Computed values

crystal & symmetry & case & functional & remark & result \\
\hline
BaSr$_{2}$CdTe$_{4}$ & P2/m, monoclinic & - & B1WC & - & computed direct gap E$_{g}$,dir 1.464 eV \\
Sc$_{3}$Co$_{4}$Cu & R$\bar{3}$m, rhombohedral & - & PBEsol & - & ΔH$_{f}$ -0.2 eV/atom \\
IrNbCa2O6 & Fm-3m, cubic & - & r2SCAN & - & frequency of the lowest Γ-point optical mode (negative values denote imaginary frequencies) -223.0 cm^-1 \\
V$_{4}$Pd & Fmmm, orthorhombic & at 12 GPa & HISS & - & density of states within about 0.2 eV of the Fermi energy 0.620 states/eV per atom \\
MgCdSeTe & R3m & +2% biaxial strain in the (10-10) plane, other dimensions held & DD-RSH-CAM & - & computed direct gap E$_{g}$,dir 1.877 eV \\
CaMn2O5 & Pmmn & - & MS2 & - & computed E$_{g}$ 1.0 eV \\
K$_{2}$Ag$_{3}$Br$_{5}$ & C2/m, monoclinic & - & PBEsol & - & CBM effective mass 0.28 m0 \\
Y$_{3}$Ir & Cmcm, orthorhombic & - & PBEsol & doubtful: the average over energy may be far from the value at the Fermi level itself, and can even change the other way & density of states within about 0.2 eV of the Fermi energy 1.196 states/eV per atom \\